Calculated properties

r2SCAN meta-GGA predicts that α-KErW2O8 (110) (O-terminated, with 2 O beneath) has a vertical relaxation of surface oxygen (negative towards the centre of the slab) of 0.01 Å.
r²SCAN with HSE06 band edges predicts that F on O's site in Sr3B6O11F2 (P21) (site 2a at 0.31 0.02 0.69, in the growth that favours it most) has a formation energy (EF = Eg/2) of 1.11 eV.
r2SCAN meta-GGA gives a (101) slab of orthorhombic erbium rhodium silicide (ErRh3Si2) (#74) (Rh-terminated, with 2 Si beneath and, on the other side, terminated by 2 Si, with ErRh2 beneath) an average surface formation energy of 1.92 J/m² and an average isotropic surface stress (positive = tensile) of 1.7 N/m.
r2SCAN meta-GGA predicts that the (0001) surface of D019 Fe3Ge (P63/mmc) (ending in Fe3Ge over Fe3Ge) has a vertical relaxation of surface iron (negative towards the centre of the slab) of -0.06 Å and a vertical relaxation of surface germanium (negative towards the centre of the slab) of 0.23 Å.
r2SCAN meta-GGA gives a (11-20) slab of trigonal Ti3TaAl2 intermetallic (#164) (Ti3TaAl2-terminated, with Ti3TaAl2 beneath) a vertical relaxation of surface titanium (negative towards the centre of the slab) of -0.08 Å, a vertical relaxation of surface tantalum (negative towards the centre of the slab) of -0.18 Å and a vertical relaxation of surface aluminum (negative towards the centre of the slab) of 0.09 Å.
r2SCAN meta-GGA predicts that substitutional Ge on the Si site next to substitutional S on the O site (Ge(Si)–S(O)) in α-quartz SiO2 has a (0/+) charge transition level above the VBM of 0.58 eV and a (−/0) charge transition level above the VBM of 5.86 eV.
r2SCAN meta-GGA predicts that full-Heusler Ru2MnSn (100) (terminated by half a plane of Ru, with MnSn beneath) has an electron work function of 4.19 eV.
r2SCAN meta-GGA predicts that orthorhombic La3 N1 S3 (100) (#62) (LaS-terminated, with S beneath, from the bulk band edges) has a valence band maximum below the vacuum level of 4.83 eV.